Calculated properties

| Formula | Symmetry | System | Functional | Remark | Result |
|---|---|---|---|---|---|
| (100) CoPrGe surface | P4/nmm | 4.1 Å thick film | BEEF-vdW | - | electron work function 3.38 eV |
| La6Ru6ZnCd2 | Immm | - | r2SCAN meta-GGA | - | E_f -0.25 eV atom⁻¹ |
| Sn4VSe10 | C2/m | - | r2SCAN+D3(BJ) | - | volume 25.3 Å3/atom |
| InSbS | C2/m | sheet, 2-layer slab | HSEsol | - | theoretical minimum direct band gap 2.064 eV |
| In3AuCo2Ni4 | Pm | - | r2SCAN meta-GGA | - | mean density of states in a window of roughly ±0.4 eV centred on E_F 0.654 states/eV per atom; spin polarisation of the electronic states near the Fermi level -31.08 %; maximum local spin moment 2.128 Bohr magnetons; alloy formation enthalpy from the P2/m parent compounds Ni4Au3In3 and Ni4Co3In3 -10.04 meV per atom |
| CrW3 | Fm-3m | - | r2SCAN meta-GGA | - | lattice parameter along the a axis 6.202 Å |
| (010) Ga6NiCo5 surface | Cmmm | 6.0 Å thick film | DFT (PBEsol) | - | mean density of states in a window of roughly ±0.2 eV centred on E_F 0.794 states/eV per atom; maximum local spin moment 0.000 Bohr magnetons |
| ZrScSi | P4/nmm | - | vdW-DF-C09 | - | mean density of states in a window of roughly ±0.4 eV centred on E_F 0.797 states/eV per atom |
| (11-20) Al4AsSb3 surface | P3m1 | 4.3 Å thick film | DFT (PBEsol) | - | surface energy σ 0.52 J/m2 |
| Ga3Zn4CuLa2 | C222 | In dopant on a Zn site (site 3 of 3), 1/12 substitution | r2SCAN meta-GGA | - | mean density of states in a window of roughly ±0.4 eV centred on E_F 0.399 states/eV per atom |
| (010) GaIn4As3Sb2 surface | Cm | 4.4 Å thick film | r2SCAN meta-GGA | - | surface energy σ 0.41 J/m2 |
| InTi4N2S | P-6m2 | neutral Ti monovacancy (site 2 of 2), 32-atom supercell, referenced to the pure elements | MS-PBEl | doubtful: it includes the strain energy of another functional's geometry | defect formation enthalpy ΔH_f 2.74 eV |